DFT results

formula; symmetry; theory; remark; highest phonon wavenumber at q = 0 (without LO–TO splitting) [cm-1]
trigonal TeAsCl; P3m1; rVV10; without LO-TO splitting; 230
trigonal ordered In0.5Ga0.5As0.25Sb0.75; P3m1; PBEsol; without LO-TO splitting; 214
Mg3Au2In; P4/mmm; PBEsol; without LO-TO splitting; 264
trigonal Ni2IrSb6; P-31m; PBEsol; without LO-TO splitting; 254